{"compound": "ScInLa2Se6", "space_group": "Pm", "method": "rev-vdW-DF2", "remark": "doubtful: it includes the strain energy of another functional's geometry", "enthalpy of mixing ΔH_mix from the P21/m end members ScLaSe3 and InLaSe3 [meV atom⁻¹]": 23.92}